First-principles data

According to G0W0 from r²SCAN, plus r²SCAN's shift by spin-orbit coupling, BaAg2SnS4 (I222) (on the r2SCAN structure) has a calculated E_g (direct) of 2.43 eV.